Calculated properties

Formula, System, Theory, Remark, Result
amorphous In-Ga-Zn oxide (In:Ga:Zn = 1:4:1), "In atom (bonded to 6 O at 2.12 to 2.30 Å), defect-free, quenched sample 8", LAK on r2SCAN geometries, "such values missed their lab check, which had only other elements; a learned potential made the glass", ¹¹⁵In quadrupolar coupling constant C_Q -198 MHz
non-crystalline SiO2 bearing 4.1 surface OH groups per nm², "reaction O-H* + O-B(OEt)2* → (O)2B(OEt)* + EtOH (later ligand exchange; following O-H* + B(OEt)3 → O-B(OEt)2* + EtOH; the grafted B is bonded to one O of the surface), periodic cell with a 1.45 nm² cross section", HSE06-D3(BJ)//r2SCAN+rVV10 with a ωB97M-V cluster correction, r2SCAN+rVV10 missed its lab check on barriers; one patch of a glass that a learned potential made, "energy barrier 1.10 eV; reverse activation barrier Ea,r with respect to the adsorbed products 0.46 eV; overall Ea (max. rise from any state to a later state, incl. desorption) 1.10 eV"